We ran DD-r2SCANH with spin-orbit coupling on PtSnSe (P213) and found that its lowest direct band-to-band transition energy minus band gap in DD-r2SCANH is 0.34 eV. When zincblende GeSi (#216) is calculated with DD-r2SCANH with spin-orbit coupling, the lowest direct band-to-band transition energy minus band gap in DD-r2SCANH is 1.53 eV. When Zn4O3S (#121) is calculated with DD-r2SCANH with spin-orbit coupling, the lowest direct band-to-band transition energy minus band gap in DD-r2SCANH is 0.00 eV. When cubic perovskite lithium strontium hydride is calculated with DD-r2SCANH with spin-orbit coupling, the lowest direct band-to-band transition energy minus band gap in DD-r2SCANH is 1.16 eV. When ZnMgS2 (#122) is calculated with DD-r2SCANH with spin-orbit coupling, the lowest direct band-to-band transition energy minus band gap in DD-r2SCANH is 0.00 eV. We ran DD-r2SCANH on LiSmSe2 (I41/amd) (remark: 4f levels left out) and found that its lowest direct band-to-band transition energy minus band gap in DD-r2SCANH is 0.00 eV. When Li3KSiO4 (#87) is calculated with DD-r2SCANH, the lowest direct band-to-band transition energy minus band gap in DD-r2SCANH is 0.16 eV. When sillimanite (Al2SiO5) is calculated with DD-r2SCANH, the lowest direct band-to-band transition energy minus band gap in DD-r2SCANH is 0.17 eV. When K2TeSe2 (#36) is calculated with DD-r2SCANH with spin-orbit coupling, the lowest direct band-to-band transition energy minus band gap in DD-r2SCANH is 0.15 eV. When Be2Si2AsP3 (#5) is calculated with DD-r2SCANH with spin-orbit coupling, the lowest direct band-to-band transition energy minus band gap in DD-r2SCANH is 0.12 eV. When SrGeSe2 (P21/c) is calculated with DD-r2SCANH with spin-orbit coupling, the lowest direct band-to-band transition energy minus band gap in DD-r2SCANH is 0.04 eV. We ran DD-r2SCANH with spin-orbit coupling on Rb4SBr2 (#141) and found that its lowest direct band-to-band transition energy minus band gap in DD-r2SCANH is 0.00 eV. When Zn2Ta2O7 (C2/m) is calculated with DD-r2SCANH with spin-orbit coupling, the lowest direct band-to-band transition energy minus band gap in DD-r2SCANH is 0.15 eV. We ran DD-r2SCANH with spin-orbit coupling on wurtsalt ZnZrN2 (P3m1) and found that its lowest direct band-to-band transition energy minus band gap in DD-r2SCANH is 0.71 eV. We ran DD-r2SCANH with spin-orbit coupling on zincblende indium monophosphide (#216) and found that its lowest direct band-to-band transition energy minus band gap in DD-r2SCANH is 0.00 eV. We ran DD-r2SCANH with spin-orbit coupling on BeZnS2 (#160) and found that its lowest direct band-to-band transition energy minus band gap in DD-r2SCANH is 0.68 eV. When ZnMgSe2 (#115) is calculated with DD-r2SCANH with spin-orbit coupling, the lowest direct band-to-band transition energy minus band gap in DD-r2SCANH is 0.00 eV. We ran DD-r2SCANH with spin-orbit coupling on SnCd2SiN4 (#31) and found that its lowest direct band-to-band transition energy minus band gap in DD-r2SCANH is 0.00 eV. When ScBaF5 (#15) is calculated with DD-r2SCANH with spin-orbit coupling, the lowest direct band-to-band transition energy minus band gap in DD-r2SCANH is 0.02 eV. When lead(II) zirconate (#38) is calculated with DD-r2SCANH with spin-orbit coupling, the lowest direct band-to-band transition energy minus band gap in DD-r2SCANH is 0.30 eV. We ran DD-r2SCANH with spin-orbit coupling on In2Ag2TeS3 (#5) and found that its lowest direct band-to-band transition energy minus band gap in DD-r2SCANH is 0.00 eV. We ran DD-r2SCANH with spin-orbit coupling on ε-bismuth sesquioxide and found that its lowest direct band-to-band transition energy minus band gap in DD-r2SCANH is 0.00 eV. When gallium sesquitelluride (#9) is calculated with DD-r2SCANH with spin-orbit coupling, the lowest direct band-to-band transition energy minus band gap in DD-r2SCANH is 0.21 eV. We ran DD-r2SCANH with spin-orbit coupling on silver indium tungsten oxide (#13) and found that its lowest direct band-to-band transition energy minus band gap in DD-r2SCANH is 0.07 eV.